{"compound": "amorphous InGaZnO4 of low density (4.75 g/cm³)", "system": "O atom (bonded to 1 In and 2 Zn; 3.37 Å from the defect) at an O vacancy (charge +2; the missing O was bonded to 3 In and 1 Ga; nearest metals In at 2.4 Å, In at 2.6 Å, Ga at 2.7 Å, In at 3.0 Å and Zn at 3.6 Å)", "method": "r2SCAN meta-GGA", "remark": "such values missed their lab check; a learned potential made the glass; the structure isn't a minimum in HSE06; includes a lasting rearrangement of the glass", "electric quadrupole coupling constant C_Q of the O-17 nucleus [MHz]": 6.19, "asymmetry parameter η of the electric field gradient tensor": 0.52}